First-principles data

crystal & space group & system & method & remark & equilibrium activation energy of diffusion by C vacancies, from its most stable site (Hf-rich) [eV] & equilibrium activation energy of diffusion by C vacancies, from its most stable site (C-rich) [eV] \\
\hline
HfC & Fm-3m & dissolved Sb, rich limits set by the pure elements or spontaneous vacancies, ignoring other compounds & r2SCAN & this method missed its lab check & 3.83 & 6.92 \\